LaNi₄Si (010) in Cmmm (terminated by LaSi over Ni) was studied in DFT-r2SCAN, where its work function φ equals 2.77 eV.
LiLa₄CuO₈ (131) in Cmmm (terminated by a half-occupied layer of O over 2 La) was studied in DFT-r2SCAN, where its theoretical electronic band gap of the surface equals 1.14 eV.
SrCa₅O₆ (111) in C2/m (terminated by SrCaO₂ over Ca₂O₂ and, on the other side, terminated by Ca₂O₂ over Ca₂O₂) was studied in DFT-r2SCAN, where its average surface energy equals 1.17 J/m2, its occupied surface-state energy relative to the VBM equals 0.20 eV, its bulk CBM minus lowest unoccupied surface-state energy equals 0.91 eV and its mean tensile surface stress τ (in-plane average) equals 0.8 N/m.
ScTi₂N₃ (010) in Immm (terminated by ScTi₂N₃ over ScTi₂N₃) was studied in DFT-r2SCAN, where its surface energy γ equals 1.44 J/m2.
The dilute limit of Cu doping in Ca₂Zn₁₅Ga₂ in R3̄m was studied in DFT-r2SCAN (remark: it replaces Zn; with a chemical potential of -0.11 eV for the replaced atom), where its heat of solution with respect to the pure elemental solute equals -0.30 eV.
A random mixed crystal of Ge₀.₃₇₅Sn₀.₆₂₅Se in Pnma was studied in r2SCAN+rVV10, where its V/N equals 25.9 Å³/atom.
NpSe₂Br₂ in C2/m was studied in r2SCAN+rVV10, where its E_exfol equals 13.7 meV/Å², its energy cost per atom of exfoliating a layer equals 65 meV atom⁻¹ and its monolayer E_vac − E_VBM equals 6.22 eV.
Within PBE0, the F_O-F_O complex in baddeleyite (ZrO₂) (remark: at or just beyond a band edge in HSE06) is found to have a transition level ε(0/1−) measured from the VBM of 5.62 eV and a transition level ε(0/1−) measured down from the CBM of 0.35 eV.
Within r2SCAN with HSE06 band edges, Ga on Si's site in α-Si3N4 in P31c (site 6c at 0.09 0.83 0.29) (remark: further charges may be stable) is found to have a number of unpaired electrons in the 0 charge state of 1 and a number of unpaired electrons in the -1 charge state of 0.00.
Tutton salt Tl₂Zn(SO₄)₂·6H₂O (010) (terminated by O over H, from the bulk band edges) was studied in DFT-HSE06, where its valence band maximum below the vacuum level equals 7.43 eV.
Ba₄Mn₃ScO₁₂ (011̄2) in R3̄m (terminated by Ba over 2 O and, on the other side, terminated by BaO over BaO) was studied in DFT-r2SCAN, where its average surface energy equals 0.96 J/m2 and its mean tensile surface stress τ (in-plane average) equals 1.0 N/m.
Oᵢ in WSb₂O₆ in P1̄ was studied in DFT-HSE06, where its transition level ε(2+/0) measured from the VBM equals 0.68 eV, its transition level ε(2+/0) measured down from the CBM equals 1.76 eV, its transition level ε(0/2−) measured from the VBM equals 2.08 eV and its transition level ε(0/2−) measured down from the CBM equals 0.36 eV.
V_K in K₃Ge(OH)S₃·H₂O in P1̄ (chemical potentials from equilibrium with the compound's decomposition products, position 2i, (x, y, z) = (0.25, 0.74, 0.44)) was studied in r2SCAN with HSE06 band edges (remark: further charges may be stable), where its defect formation energy at mid-gap equals 0.37 eV.
Within r2SCAN+rVV10, NaCdSb (101) in Pnma (terminated by NaSb over Na) is found to have a directionally averaged tensile surface stress of 0.3 N/m.
Sr₂Cu₂ZrSe₅ (101̄) in C2/m (terminated by Cu over Se) was studied in DFT-r2SCAN, where its out-of-plane displacement of outer copper atoms (positive away from the slab centre) equals -0.42 angstrom.
Within DFT-HSE06, Cl_O in TiSn₃O₈ in Immm (on the 8m position with fractional coordinates 0.24, 0, 0.19) (remark: further charges may be stable) is found to have a PL FWHM (300 K, hole capture, initial charge 0) of 0.66 eV.
MgP₂O₆ in C2/c was studied in DFT-r2SCAN, where its first-neighbor distance r(P–O) equals 1.47 angstrom and its first-neighbor distance r(Mg–O) equals 1.99 angstrom.
Within DFT-r2SCAN, TiTe (101̄0) in P6₃/mmc (terminated by Te over 2 Ti) is found to have a work function φ of 4.11 eV.
The (010) surface of Bi4GeS7 in Cm (ending in Bi4GeS7 over Bi4GeS7, from the bulk band edges) was studied in r2SCAN+rVV10, where its E_vac − E_CBM equals 4.05 eV.
Hg on Mg's site in MgHgSi2P4 in I-4 (in the growth that favours it most) was studied in r2SCAN with HSE06 band edges, where its defect formation energy at mid-gap equals 0.05 eV.
Within r2SCAN+rVV10, the (10-1) surface of MgCdTe2 in Pm (ending in half a plane of Cd over 2 Te, from the bulk band edges) is found to have an E_vac − E_CBM of 3.98 eV.
Within r2SCAN with HSE06 band edges, N_Ga in Ga₂AlN₃ in Imm2 (growth conditions giving the lowest defect formation energy) is found to have a defect formation energy at mid-gap of 8.83 eV.
Tl₂IrI₂Br₄ in C2/m was studied in r2SCAN+rVV10, where its d_interlayer (bulk) equals 6.46 angstrom and its min. interlayer contact length equals 3.34 angstrom.
Within r2SCAN+U, the (0001) surface plane of škáchaite (CaCo(CO₃)₂) (terminated by a half-occupied layer of Co over CO₃) is found to have an occupied surface-state energy relative to the VBM of 0.23 eV, a bulk CBM minus lowest unoccupied surface-state energy of 0.35 eV and a directionally averaged tensile surface stress of 0.0 N/m.